Tl2SeI4 in I4/mmm, (101) surface, 11.7 Å film by HSE06 => γ$_{surf}$ 0.04 J m-2